ωB97M-V//ωB97X-D3(BJ) run on gaseous BCl(AsH3), name: (arsine)chloroboron (remark: the neutral has a lower form) finished: 2S+1 (ground state) = 1
ωB97M-V//ωB97X-D3(BJ) run on gaseous MoCpCl(CO)⁻, anion of: carbonylchloro(cyclopentadienyl)molybdenum finished: 2S+1 (ground state) = 2
ωB97M-V//ωB97X-D3(BJ) run on gaseous PtO⁺, cation of: platinum monoxide finished: 2S+1 (ground state) = 4
ωB97M-V//ωB97X-D3(BJ) run on gaseous AsOBr2⁺, rearranged, cation of: dibromooxoarsenic finished: 2S+1 (ground state) = 1